Computed values

| Crystal | System | Theory | Remark | Change in adsorption energy from the clean surface (positive if weaker) [eV] |
|---|---|---|---|---|
| Ta(CH3)3Cl2 adsorbed on Al-terminated Al3Ta(110) precovered with 17.2 Al per nm² | 1.4 nm² cell | RPBE//rev-vdW-DF2 | the same calculation in rev-vdW-DF2 missed its lab check on clean surfaces; it binds differently on the clean surface | 0.08 |
| CH₃CH(CH₃)OH on Ir(111) + 2.5 Me-amd/nm² precoverage | 1.61 nm² cell, Me-amd: N,N'-dimethylacetamidinate | rev-vdW-DF2 | this method missed its lab check on clean surfaces; the clean surface's cell may differ in width; it binds differently on the clean surface | 0.10 |
| CH3CH2I adsorbed on Ru(0001) precovered with 2.5 acac per nm² | 1.59 nm² cell, acac: acetylacetonate | r2SCAN+rVV10//rev-vdW-DF2 | the same calculation in rev-vdW-DF2 missed its lab check on clean surfaces; the clean surface's cell may differ in width | -0.06 |
| TiBr₄ adsorbed on the Al-terminated (110) face of Al₃Ti after preadsorption of 5.7 C₂H₅ species per nm² | surface cell area 1.4 nm² | RPBE//rev-vdW-DF2 | the same calculation in rev-vdW-DF2 missed its lab check on clean surfaces; the program warned about an electronic state; it binds differently on the clean surface | 1.26 |
| SiH₂I₂ adsorbed on a silicon-terminated Mo₃Si(110) slab precovered with 5.9 iodine atoms per nm² | surface cell area 1.35 nm² | optB88-vdW//rev-vdW-DF2 | the same calculation in rev-vdW-DF2 missed its lab check on clean surfaces; an adsorbed state may be short-lived; it may split as it lands; it binds differently on the clean surface | 1.22 |
| Mo((CH3)3CN)2Cl2 adsorbed on Mo(110) precovered with 3.4 C2H5 per nm² | surface cell area 1.75 nm² | r2SCAN+rVV10//rev-vdW-DF2 | the same calculation in rev-vdW-DF2 missed its lab check on clean surfaces; it may split as it lands; an adsorbed state may be short-lived | 1.62 |
| Cu(dmap)2 adsorbed on Al-terminated θ-CuAl2(001) precovered with 3.8 CH3 per nm² | 1.83 nm² cell, dmap: 1-dimethylamino-2-propoxide | rev-vdW-DF2 | this method missed its lab check on clean surfaces; the surface itself rearranges; the layer rearranges into a higher form than its reference, and a lower one may exist; a pose with a barely broken bond is lower; an adsorbed state may be short-lived; a bond is so stretched that an adsorbate may be little more than its pieces; the search may have missed a lower arrangement of the layer; the clean surface was searched harder than the layer | 0.28 |
| SiH₃Cl on NiSi(111) (Ni/Si termination) precovered by 1-dimethylamino-2-propoxide at 1.9 per nm² | 1.54 nm² cell, dmap: 1-dimethylamino-2-propoxide | RPBE//rev-vdW-DF2 | the same calculation in rev-vdW-DF2 missed its lab check on clean surfaces; the layer has a lower arrangement that the search missed; the clean surface's cell may differ in width; it binds differently on the clean surface | 0.22 |